Calculated properties

r²SCAN gives a neutral missing O atom (V_O) in Gd3CuO6 (P-1) a ΔM_tot per vacancy of 2 μ_B.

r²SCAN gives a neutral missing O atom (V_O) in Ca2Ni2O5 (Pbam) a ΔM_tot per vacancy of 0.99 μ_B.

r2SCAN+rVV10 gives a neutral missing N atom (V_N) in Sr3ScAlN4 (Pnna) a ΔM_tot per vacancy of 1 μ_B.

r²SCAN gives a neutral missing Ge atom (V_Ge) in niobium-germanium (P4_2/n) a ΔM_tot per vacancy of 0.00 μ_B.

r²SCAN predicts that a neutral missing O atom (V_O) in BiAlO4 (P-42_1m) has a ΔM_tot per vacancy of 0.00 μ_B.

r2SCAN+rVV10 gives a neutral missing Te atom (V_Te) in Sr4LaBiTe4 (I4/m) a ΔM_tot per vacancy of 0.00 μ_B.

r²SCAN gives a neutral missing Al atom (V_Al) in AlTcN2 (P-4m2) a ΔM_tot per vacancy of 0.00 μ_B.

r²SCAN gives a neutral Ca vacancy in Ca2Mg3AgAs4 (P-3m1) a ΔM_tot per vacancy of 0.00 μ_B.

r²SCAN gives a neutral missing Mn atom (V_Mn) in MnFe6Si (Cmmm) a ΔM_tot per vacancy of 6.09 μ_B.

r2SCAN+rVV10 gives a neutral S vacancy in La2ZrS5 (Pnma) a ΔM_tot per vacancy of 0.00 μ_B.

r2SCAN+rVV10 gives a neutral missing Sb atom (V_Sb) in Bi2SbSe3 (P-3m1) a ΔM_tot per vacancy of 0.00 μ_B.

r2SCAN+rVV10 gives a neutral Se vacancy in LiCa2AsSe (P63/mmc) a ΔM_tot per vacancy of 0.00 μ_B.

r²SCAN predicts that a neutral missing O atom (V_O) in Nb24O25 (P4/mmm) has a ΔM_tot per vacancy of 0.00 μ_B.

r2SCANh gives a neutral O vacancy in SrAl2O4 (P21) a ΔM_tot per vacancy of 0.00 μ_B.

r²SCAN predicts that a neutral missing O atom (V_O) in Ag2Ru2O7 (Fd-3m) has a ΔM_tot per vacancy of 0.64 μ_B.

r²SCAN gives a neutral missing Co atom (V_Co) in Co5Cu3Al7Si (R3m) a ΔM_tot per vacancy of 1.86 μ_B.

r2SCAN+rVV10 gives a neutral Te vacancy in Zn9In14Te6Se24 (C2) a ΔM_tot per vacancy of 0.00 μ_B.

r²SCAN gives a neutral O vacancy in LiBTeO5 (P21/c) a ΔM_tot per vacancy of 0.00 μ_B.

r²SCAN predicts that a neutral missing N atom (V_N) in CaMgHf2N4 (R-3m) has a ΔM_tot per vacancy of 0.00 μ_B.

r2SCAN+rVV10 predicts that a neutral Te vacancy in KAcTe2 (R-3m) has a ΔM_tot per vacancy of 0.00 μ_B.

r²SCAN predicts that a neutral Ca vacancy in Ca2PtAsTe (P63/mmc) has a ΔM_tot per vacancy of 0.00 μ_B.

r²SCAN gives a neutral Se vacancy in LiYMo6Se8 (P1) a ΔM_tot per vacancy of 0.00 μ_B.

r2SCAN+rVV10 predicts that a neutral missing Bi atom (V_Bi) in Th5Au2Bi (I4/mcm) has a ΔM_tot per vacancy of 0.01 μ_B.

r²SCAN predicts that a neutral missing N atom (V_N) in Ti10Mo6N15 (P4/mmm) has a ΔM_tot per vacancy of 0.00 μ_B.

r²SCAN predicts that a neutral missing N atom (V_N) in HfTi2Sn3B2O9N2 (P312) has a ΔM_tot per vacancy of 1 μ_B.

r²SCAN predicts that a neutral N vacancy in Ba2Mg2Zn2B3As4N3 (P321) has a ΔM_tot per vacancy of 1 μ_B.

r²SCAN gives a neutral O vacancy in Mn5Sc3Ti4O16 (P2) a ΔM_tot per vacancy of 0.00 μ_B.

r²SCAN predicts that a neutral missing S atom (V_S) in Hf2S3 (C2/m) has a ΔM_tot per vacancy of 0.00 μ_B.

PBEsol gives a neutral missing Al atom (V_Al) in 211 MAX phase chromium aluminum carbide a ΔM_tot per vacancy of 0.00 μ_B.

r²SCAN gives a neutral missing Ni atom (V_Ni) in YNi3 (P-4m2) a ΔM_tot per vacancy of -0.58 μ_B.

r2SCAN+rVV10 gives a neutral missing Se atom (V_Se) in CsBa7Bi3Se3 (R3) a ΔM_tot per vacancy of 0.00 μ_B.

r²SCAN gives a neutral O vacancy in Ru3Nb5O16 (P-421m) a ΔM_tot per vacancy of 0.26 μ_B.